{"compound": "Al2S3", "space_group": "Pna21", "method": "HSE06 hybrid DFT", "calculated minimum vertical band gap [eV]": 2.904, "median optical transition energy [eV]": 7.468, "experimental value": "Al2S3 (α, P61): band gap 4.1 eV (300 K)"}